Q: What does SevenNet-l3i5 (machine-learned potential) give for yttrium zirconate pyrochlore?
A: The atomic volume is 13.6 A^3/atom.